Calculated properties

Formula & Case & Theory & Remark & Result \\
\hline
amorphous Ga₂O₃ containing an H_i defect & mean over samples & HISS + transition-state theory with r²SCAN prefactors & a learned potential made the glass; the activation energy is too high, to judge by measurements & log10 of the defect diffusion coefficient in cm²/s for charge state +1 at 100 °C -19.8; log10 of the defect diffusion coefficient in cm²/s for charge state +1 at 200 °C -15.9; log10 of the defect diffusion coefficient in cm²/s for charge state +1 at 300 °C -13.4; log10 of the defect diffusion coefficient in cm²/s for charge state +1 at 400 °C -11.6 \\
H_i in a-In-Ga-Zn-O (In:Ga:Zn = 1:3:6) & 154-atom supercell, sample 4 & r²SCAN + transition-state theory & a learned potential made the glass; the activation energy is too high, to judge by measurements & log10 defect diffusivity (cm²/s), 100 °C, EF at conduction band minimum, trapping at q = -1 -13.8 \\
oxygen vacancy in low-density amorphous InGaZnO₄ (5.24 g/cm³) & 168-atom supercell, sample 2 & HISS + transition-state theory with r²SCAN prefactors & a learned potential made the glass; not checked against measurements & log10 of the defect diffusion coefficient in cm²/s for charge state +2 at 100 °C -24.2; log10 of the defect diffusion coefficient in cm²/s for charge state +2 at 200 °C -19.5; log10 of the defect diffusion coefficient in cm²/s for charge state +2 at 300 °C -16.5; log10 of the defect diffusion coefficient in cm²/s for charge state +2 at 400 °C -14.4 \\
interstitial H in amorphous In-Al-Zn oxide (In:Al:Zn = 3:1:2) & 154-atom sample no. 2 & HSE06 + transition-state theory with r²SCAN prefactors & a learned potential made the glass; the activation energy is too high, to judge by measurements on In-Ga-Zn oxides & log10 of the defect diffusion coefficient in cm²/s for charge state +1 at 100 °C -19.0; log10 of the defect diffusion coefficient in cm²/s for charge state +1 at 200 °C -15.2; log10 of the defect diffusion coefficient in cm²/s for charge state +1 at 300 °C -12.8; log10 of the defect diffusion coefficient in cm²/s for charge state +1 at 400 °C -11.1 \\